DFT results

When PdY₂Ge (100) in P2₁/m (10.8 Å thick film) is calculated with HSEsol, the workfunction is 3.13 eV.

We ran r2SCAN on GaNb₄C₂P in P-6m2 and found that its unit cell dimension a is 3.238 Å and its lattice constant c is 12.41 Å.

When FeZnPO₅ in P-1 is calculated with LDA, the largest atomic spin magnetic moment is 3.905 μB.

We ran PBEsol on Al5P4Sb in I-4 and found that its elastic constant C13 is 59.76 GPa, its elastic constant C33 is 116.7 GPa, its elastic constant C44 is 53.95 GPa, its Hill-averaged Poisson ratio is 0.275, its empirically estimated Vickers hardness is 6.279 GPa and its polycrystalline longitudinal elastic wave velocity vl is 6.818 km s⁻¹.

We ran r2SCAN on a neutral Yᵢ center in Al₂Cu₃Y in P6/mmm (54-atom cell, μi = μi(pure element)) and found that its defect formation energy is 1.64 eV.

We ran PBEsol on Cl substituting for O (3-fold site) in a sheet of MnTeMoO6 (1 in 24) (remark: not the ground state; doubtful) and found that its ionization energy is 5.10 eV.

When Nb₂TaZr in P4/mmm is calculated with mBEEF (remark: doubtful: it includes the strain energy of another functional's geometry), the formation energy per atom is 0.07 eV per atom.

When a neutral Zr vacancy (14-fold site) in Zr4Ru5Ga in P4/mmm (40-atom cell) is calculated with r2SCAN, the density of electronic states g(E) within roughly 0.4 eV on either side of the Fermi level is 0.401 states/eV per atom.

We ran BEEF-vdW on a neutral V_Ni center (site 1 of 4) in Ni₈HfMg₃ in Cm (36-atom cell, μi = μi(pure element)) (remark: doubtful: it includes the strain energy of another functional's geometry) and found that its defect formation energy is 1.45 eV.

We ran HSE06 on Ta₂ZrHfSi₂ (100) in I4mm (9.5 Å thick film) and found that its calculated band gap is 0.00 eV.

We ran HSE06 on a F_O center in Hf₃O in P6₃22 (1 out of 6) and found that its substitution energy is 2.17 eV.

When a neutral Mo-on-W antisite (site 1 of 3) in TaW3MoN5 in P3m1 (40-atom cell) is calculated with r2SCAN, the mean outward displacement of first-shell atoms from the defect site is 0.022 Å and the largest atomic shift in the host crystal is 0.025 Å.

When MnBeTe2 in Cm is calculated with revTPSS (remark: not the ground state), the calculated band gap is 0.48 eV.

We ran AM05 on a Fe_Ru center in Al₂Ru in Fddd (1 out of 16) (remark: doubtful: it includes the strain energy of another functional's geometry) and found that its substitution energy is 1.06 eV.

When a thin (11-20)-oriented layer of NiCoFe₃ (thickness ~7 Å, Ru replacing the outermost Fe atoms) is calculated with WC, the magnetic moment is 1.21 μB/atom.

We ran r2SCAN on Li4BaBi2 in R-3m and found that its conduction-band effective mass is 0.39 m_0.

When Na2RaAs2 in I4/mmm is calculated with r2SCAN, the unit cell dimension a is 4.797 Å and the lattice constant c is 12.21 Å.

When a Ni_Rh center in Al₃CuCoRh in C2 (1 out of 4) is calculated with optB88-vdW (remark: doubtful: it includes the strain energy of another functional's geometry), the substitution energy is 0.74 eV.

When HfSi₂C₃ (100) in Imm2 (6.4 Å thick film) is calculated with r2SCAN+D3(BJ), the surface energy per unit area is 2.33 J m-2.

When a neutral Zn vacancy (next to 3 S and 1 Te) in Zn2STe in R3m (32-atom cell, from the pure elements) is calculated with PBEsol (remark: doubtful), the defect formation energy is 2.17 eV.

When InGa₂ScO₆ in C2/c is calculated with r2SCAN, the formation energy per atom is -2.49 eV per atom.

We ran r2SCAN+SOC on RuMoV (101) in P4/nmm (11.5 Å thick film) and found that its density of electronic states g(E) within roughly 0.2 eV on either side of the Fermi level is 0.821 states/eV per atom.

When a neutral V_Ga center in Al₅GaAg in P4/mmm (28-atom cell, μi = μi(pure element)) is calculated with r2SCAN (remark: doubtful), the defect formation energy is 0.80 eV.

When a 2D slab of HfAg₂Cl₆ in P-31m (3 layers thick) is calculated with HSE06+D3, the average distance from each atom to its closest neighbor is 2.521 Å, the thickness excluding van der Waals radii is 14.94 Å and the average interlayer spacing is 6.021 Å.